Crystal & Symmetry & Method & Result \\
\hline
triclinic C$_{32}$H$_{20}$Cu$_2$Mo$_4$N$_4$O$_{17}$ & P$\bar{1}$, triclinic & r²SCAN+rVV10 & average Bader volume of N 12.5 Å³; average Bader volume of H 6.2 Å³; average Bader volume of Cu 10.5 Å³; average Bader volume of Mo 9.4 Å³; average Bader volume of C 10.0 Å³; average Bader volume of O 15.7 Å³ \\
orthorhombic Ga$_6$CuRu$_5$ & Immm, orthorhombic & r2SCAN meta-GGA & rigidity modulus 93.5 GPa; tensile modulus 244 GPa; Poisson's ratio 0.30; crystal density 10.2 g/cm³; bulk modulus (K) 207 GPa; universal anisotropy factor A$_U$ 0.08 \\
cubic PtMg$_2$Sc & F$\bar{4}$3m, cubic & r2SCAN meta-GGA & mean atoms-in-molecules (AIM) charge on Sc 1.44 e; mean atoms-in-molecules (AIM) charge on Mg 1.40 e; mean atoms-in-molecules (AIM) charge on Pt -4.25 e \\
monoclinic Ru$_3$Sr$_2$O$_8$ & C2/m, monoclinic & r²SCAN shifted to the HSE06 gap & static index of refraction (electronic only) 2.42; high-frequency dielectric constant ε$_∞$ 5.83; real part of the complex refractive index at 589 nm 3.01; birefringence Δn at long wavelengths 0.523; optical birefringence at 589 nm 1.411; direct optical absorption onset E$_{onset}$ at 1 μm⁻¹ 1.98 eV \\